Calculated properties

We ran r2SCAN+rVV10 on Zn2SnSb2 (I4cm) (remark: metallic, and in good metals electrons carry most of the heat) and found that its K/G is 2.16, its longitudinal sound velocity is 3.63 km s⁻¹, its shear-wave speed cs is 1.94 km s⁻¹, its mean acoustic wave velocity is 2.17 km s⁻¹, its T_Debye is 221 K and its minimum lattice thermal conductivity is 0.49 W/(m K).